Formula	Space group	Method	Remark	Magnetic moment [μB/atom]
hexagonal HoRhSn	No. 189	r2SCAN	4f moments left out	0.00
cubic antiperovskite Ba3SbN	No. 221	r2SCAN	-	0.00
orthorhombic Hf4Ir2In5	No. 55	r2SCAN	-	0.00
Y6Zn23	Fm-3m	r2SCAN	-	0.00
rhombohedral HfNF	No. 166	HSE06	-	0.00
hexagonal ZrN	No. 194	PBEsol	-	0.00
triclinic Ti7Nb8C16Bi	No. 2	r2SCAN	-	0.00
orthorhombic ZnInAlO4	No. 63	r2SCAN	-	0.00
rock-salt HgO	Fm-3m	r2SCAN	-	0.00
CrPSe4	C2/m	r2SCAN+rVV10	-	0.00
triclinic Ag24CuSb7O32	No. 1	r2SCAN	-	0.00
Li2SrSnS4	I-42m	r2SCAN	-	0.00
cubic CaAuBi	No. 216	r2SCAN+rVV10	-	0.00
BaMg4Pd2	P42/mnm	r2SCAN	-	0.00
ZrMn6GaSi5	P-6m2	r2SCAN	-	0.00
rhombohedral Gd2Al3	No. 166	r2SCAN	-	0.00
trigonal Bi7Ru16NbO48	No. 162	r2SCAN	-	0.00
monoclinic V2P5O16	No. 13	r2SCAN	the magnetic order is undecided	0.13
tetragonal AgCu7P8N16	No. 82	B3LYP	-	0.00
orthorhombic Ca2Au3Ga5	No. 72	r2SCAN	-	0.00
monoclinic Nb2B5	No. 15	r2SCAN	-	0.00
triclinic IrMo7Se16	No. 1	r2SCAN+rVV10	-	0.00
monoclinic Li5ScO4	No. 10	r2SCAN	-	0.00
tetragonal Bi2O2Se	No. 139	HSEsol	-	0.00
triclinic Hg2Mo2O7	No. 2	HSE06	-	0.00
orthorhombic TiTe5	No. 63	r2SCAN+D4	-	0.00
orthorhombic Ni2Se	No. 63	r2SCAN+rVV10	the magnetic order is undecided	0.00
triclinic Sc11Ga20CrO48	No. 1	r2SCAN	the magnetic order is undecided	0.04
tetragonal La2BiTe	No. 141	r2SCAN	-	0.00
Ca2Zn5Si	Amm2	r2SCAN	-	0.00
tetragonal Pd3Hg	No. 139	r2SCAN	-	0.00
CuHg2BS4	I-4	r2SCAN+rVV10	-	0.00